Calculations on NbNi4Zn (F-43m) with r2SCAN yield a CIELAB lightness L* of 80, an a* coordinate in CIELAB color space of -2, a color parameter b* of -4 and a CIELAB chroma C* of 4.

With r2SCAN, we obtain for NbCo2Zn (No. 123) a CIELAB lightness L* of 78, an a* coordinate in CIELAB color space of 0.00, a color parameter b* of 2 and a CIELAB chroma C* of 2.

With r2SCAN, we obtain for Y2Pt4Zn3Al (No. 115) a CIELAB lightness L* of 81, an a* coordinate in CIELAB color space of -1, a color parameter b* of 15 and a CIELAB chroma C* of 15.

With r2SCAN, we obtain for AgBiVO5 (No. 15) a CIELAB lightness L* of 47, an a* coordinate in CIELAB color space of -1, a color parameter b* of -8 and a CIELAB chroma C* of 8.